| formula | space group | theory | volume [Å³/atom] |
|---|---|---|---|
| FeCm2SbO7 | Imma | r2SCAN+U | 12.9 |